Simulation summary

With r2SCAN+rVV10, we obtain for the (10-11) surface of Fe4Ni in R-3m (6.3 Å film) a net moment of 2.5 μB per atom.

With GGA-PBEsol, we obtain for Sb<sub>Mo</sub> in MoVSe<sub>2</sub>Te<sub>2</sub> in P3m1 (1 in 4) a density of states within about 0.4 eV of the Fermi level of 0.544 states/eV per atom, a spin polarisation near the Fermi level of -10.52 %, a net spin moment of the cell of 3.657 μB and a largest spin moment on one atom of 1.182 μB.

With r²SCAN, we obtain for La<sub>3</sub>AlN in R-3m a density of states within about 0.4 eV of the Fermi level of 0.504 states/eV per atom.

With r2SCAN+rVV10, we obtain for NiPbF6 in R-3 a largest spin moment on one atom of 1.743 μB.